Computed values

Calculations on monoclinic CrSn(PO$_4$)$_2$ (space group P2$_1$/m) with r2SCAN+U yield an E$_f$ of -2.3 eV atom⁻¹. With r2SCAN, we obtain for tetragonal PdGaAl$_4$ (space group I4$_1$/amd) an imaginary part of the interband dielectric function at 0.5 eV of 42, an imaginary part of the interband dielectric function at 0.75 eV of 26, an imaginary part of the interband dielectric function at 1 eV of 14, an imaginary part of the interband dielectric function at 1.25 eV of 12, an imaginary part of the interband dielectric function at 1.5 eV of 12 and an imaginary part of the interband dielectric function at 2 eV of 19. With r2SCAN+rVV10 shifted to the HSE06 gap, we obtain for triclinic C$_{12}$H$_{12}$Br$_2$Cl$_2$CuN$_2$ (space group P$\bar{1}$) a refractive index at 589 nm for light polarized at 46° to b of 1.77, a 589 nm refractive index for polarization 34° off the c-axis of 1.89 and a principal refractive index at 589 nm (36° from a) of 1.95. Calculations on tetragonal TiFe$_2$Ni (space group P4/mmm) with r2SCAN yield a NN Fe–Fe separation of 2.53 Å and a d$_{NN}$(Ti–Ni) of 2.53 Å. With r2SCAN, we obtain for monoclinic Tl$_2$PaF$_7$ (space group C2/c) a protactinium 5f occupation number per atom of 1.3, an occupied Pa 5f band centre relative to the VBM of -2.91 eV, a fluorine 2p occupation number per atom of 5.4 and an occupied F 2p band centre relative to the VBM of -2.67 eV. With r2SCAN, we obtain for Ir-193 Mossbauer data on tetragonal Ti$_5$IrZn$_4$ (space group P4/mmm) an Ir IS vs. Ir metal of 1.67 mm/s. With r2SCAN+U+rVV10, we obtain for triclinic tungsten trichloride (space group P1) an effective hole mass along a direction tilted 5° from the c axis of 2.0 mₑ, a m*$_h$ (17° off [1$\bar{1}$0]) of 3.0 mₑ and a hole effective mass at 16° from the normal to the ac plane of 14 mₑ. Calculations on tetragonal SrHAt (space group P4/nmm) with r2SCAN+rVV10 yield a d$_{NN}$(Sr–H) of 2.51 Å and a d$_{NN}$(Sr–At) of 3.48 Å.